Computed values

- triclinic C$_{10}$H$_{8}$N$_{6}$O$_{7}$ (P-1): r2SCAN+rVV10 Bader volume averaged over C sites 8.5 Å3, Bader volume averaged over H sites 4.4 Å3, Bader volume averaged over O sites 15.8 Å3, Bader volume averaged over N sites 10.8 Å3
- triclinic C$_{12}$H$_{14}$N$_{4}$O$_{6}$ (P-1): r2SCAN+rVV10 Bader volume averaged over C sites 7.7 Å3, Bader volume averaged over H sites 5.1 Å3, Bader volume averaged over O sites 17.2 Å3, Bader volume averaged over N sites 11.6 Å3
- trigonal YMg$_{2}$P$_{2}$ (yttrium magnesium phosphide) (P-3m1): r2SCAN meta-GGA Bader volume averaged over Y sites 16.4 Å3, Bader volume averaged over Mg sites 6.2 Å3, Bader volume averaged over P sites 36.8 Å3
- orthorhombic Hf(SO$_{4}$)$_{2}$ (Pnma): r2SCAN meta-GGA Bader volume averaged over Hf sites 9.8 Å3, Bader volume averaged over S sites 3.3 Å3, Bader volume averaged over O sites 13.9 Å3
- LaCu4P2 (R-3m): r2SCAN meta-GGA Bader volume averaged over La sites 21.2 Å3, Bader volume averaged over Cu sites 12.0 Å3, Bader volume averaged over P sites 18.9 Å3
- monoclinic AgSe (silver selenide) (C2/c): r2SCAN meta-GGA Bader volume averaged over Ag sites 19.8 Å3, Bader volume averaged over Se sites 25.3 Å3
- monoclinic Pd-Au-Bi compound Pd$_{2}$AuBi$_{2}$ (C2/m): r2SCAN meta-GGA Bader volume averaged over Pd sites 18.4 Å3, Bader volume averaged over Au sites 23.1 Å3, Bader volume averaged over Bi sites 23.9 Å3
- tetragonal Sr$_{4}$YTe$_{5}$ (strontium yttrium telluride) (I4/m): r2SCAN+rVV10 Bader volume averaged over Sr sites 20.3 Å3, Bader volume averaged over Y sites 18.2 Å3, Bader volume averaged over Te sites 49.8 Å3